SevenNet-0 (machine-learned potential) run on V3Pt5 (#65) finished: Debye temperature from elastic constants = 265.4 K
r2SCAN run on B7NP6 (I-4m2), +3% biaxial strain in the (001) plane, other dimensions held finished: mean NN distance = 1.943 Å, minimum distance from B to its nearest neighbors = 1.830 Å, longest B bond length in the first coordination shell = 1.977 Å
MS-PBEl run on ScAgSe2 (#156) finished: hole effective mass (harmonic mean over directions) = 0.390 m0
PBEsol run on CoAl6 (R-3m) finished: DOS within ~0.2 eV of EF = 0.454 states/eV per atom, spin polarization near the Fermi level = -12.79 %, largest single-site spin moment (m_max) = 0.507 μ_B